Ca2RhPt3Si4 (C222), Sc substituting for Ca, 1 in 6; r2SCAN; substitution energy: -0.1 eV
Ga3Al3N2P4 (#6), Pb_Ga (next to 3 N), 1 in 6; r2SCAN; substitution energy: 2.0 eV